Calculated properties

reaction TiF4* → TiF3* + F* on Al-terminated γ-TiAl(110) precovered with 17.5 Al per nm², lateral cell area: 1.37 nm²; rev-vdW-DF2 (remark: the saddle has no imaginary mode on a rigid slab); TS Ti···F distance (bond cleavage): 3.17 Å; q_Bader(ads) at the TS: -1.83 e; ZPE(TS) − ZPE(reactant state): -0.02 eV